Ta3Ti2C5 [#12]; PBEsol (remark: doubtful: it includes the strain energy of another functional's geometry); formation energy: -0.8 eV/atom
CdZnSi2O6 [C2/c]; LDA (remark: doubtful: it includes the strain energy of another functional's geometry); formation energy: -2.4 eV/atom
TaSiGe2 [#156]; PET-OMat-S (machine-learned potential); formation energy: 0.6 eV/atom
CaZnBiF [#129]; r²SCAN; formation energy: -1.8 eV/atom
rock-salt ScAs; PET-OMat-S (machine-learned potential); formation energy: -1.4 eV/atom [experiment: formation enthalpy -268 kJ/mol, or -1.39 eV/atom (298 K)]
GaIn3P2Sb2 [#160]; SevenNet-l3i5 (machine-learned potential); formation energy: -0.1 eV/atom
Mn2Cu2GeSb [#25]; PET-OMat-S (machine-learned potential); formation energy: 0.1 eV/atom
HgZnSe2 [#186]; PBE+D3(BJ); formation energy: -0.4 eV/atom
ScTlSe2 [#166]; PET-OMat-S (machine-learned potential); formation energy: -1.3 eV/atom
HfNiSi2 [#51]; PBE; formation energy: -0.5 eV/atom
Li4Sb3Br3 [#8]; PET-OMAD-S (machine-learned potential); formation energy: -0.8 eV/atom
Gd2Mn2Al [Cmce]; PBE+U; formation energy: 0.0 eV/atom
Fe2MnO5 [#63]; PBE+U; formation energy: -1.7 eV/atom
Sn4SeS3 [#221]; r²SCAN (remark: doubtful: it includes the strain energy of another functional's geometry); formation energy: -0.4 eV/atom
SnH4 [#63]; PBE (remark: doubtful: it includes the strain energy of another functional's geometry); formation energy: 0.2 eV/atom
BaSr3F8 [#166]; WC (remark: doubtful: it includes the strain energy of another functional's geometry); formation energy: -4.1 eV/atom
ZnGa4 [Ccce]; r²SCAN (remark: doubtful); formation energy: 0.1 eV/atom
HfTi2VSe8 [Pmmm]; PBE; formation energy: -0.9 eV/atom
BiAsTe2 [#156]; MACE-MPA-0+D3(BJ) (machine-learned potential); formation energy: -0.1 eV/atom
LaBi5Al2O12 [#8]; PBE (remark: doubtful: it includes the strain energy of another functional's geometry); formation energy: -1.9 eV/atom
MgCd2ZnSe4 [#156]; PET-OMat-S+D3(BJ) (machine-learned potential); formation energy: -0.7 eV/atom
ZnCd5Te6 [#157]; PBEsol; formation energy: -0.4 eV/atom
CoIr [#164]; MACE-MPA-0 (machine-learned potential); formation energy: 0.1 eV/atom
tetragonal Sr2MgWO6; vdW-DF-C09; formation energy: -3.1 eV/atom